Calculated properties

When AuKO2 [Pmmm, No. 47] (evaluated at temperature T = 300 K) is calculated with r²SCAN, the median group velocity of heat-carrying phonons along the direction of lowest thermal conductivity is 1.3 km s⁻¹ and the median τ of heat-carrying phonons along the direction of lowest κ is 4.6 ps.

When AuCrSe4 [P2/m] (at 600 K) is calculated with r²SCAN, the median group velocity of heat-carrying phonons along the direction of lowest thermal conductivity is 1.1 km s⁻¹ and the median τ of heat-carrying phonons along the direction of lowest κ is 24 ps.

We ran r²SCAN on Au2SrP4 [Fddd, No. 70] (evaluated at temperature T = 300 K) and found that its median group speed of heat-carrying modes in the direction of best heat conduction is 1.5 km s⁻¹ and its median relaxation time τ of the heat carriers in the direction of maximum thermal conductivity is 4.1 ps.

We ran r²SCAN+rVV10 on PtGeSe4 [C2/m, No. 12] (evaluated at temperature T = 300 K) and found that its median group velocity of heat-carrying phonons along the direction of lowest thermal conductivity is 1.2 km s⁻¹ and its median τ of heat-carrying phonons along the direction of lowest κ is 96 ps.

When Sr5Si2P6 [Pbam, No. 55] (evaluated at temperature T = 300 K) is calculated with r²SCAN+rVV10, the median group speed of heat-carrying modes in the direction of best heat conduction is 1.9 km s⁻¹ and the median relaxation time τ of the heat carriers in the direction of maximum thermal conductivity is 6.4 ps.

When Pt3Cs2S4 [Fmmm, No. 69] (evaluated at temperature T = 300 K) is calculated with r²SCAN+rVV10, the median group velocity of heat-carrying phonons along the direction of lowest thermal conductivity is 0.84 km s⁻¹ and the median τ of heat-carrying phonons along the direction of lowest κ is 24 ps.

When Rb2SiAs2 [Ibam, No. 72] (evaluated at temperature T = 600 K) is calculated with r²SCAN+rVV10, the median group speed of heat-carrying modes in the direction of best heat conduction is 2.3 km s⁻¹ and the median relaxation time τ of the heat carriers in the direction of maximum thermal conductivity is 3.4 ps.

We ran r²SCAN+rVV10 on h-BN [P63/mmc, No. 194] (evaluated at temperature T = 300 K) and found that its median group velocity of heat-carrying phonons along the direction of lowest thermal conductivity is 2.4 km s⁻¹ and its median τ of heat-carrying phonons along the direction of lowest κ is 7.5 ps.